Computed values

CsAuS (space group Cmcm); r2SCAN+rVV10; average QTAIM charge of Cs 0.81 e; average QTAIM charge of Au -0.06 e; average QTAIM charge of S -0.75 e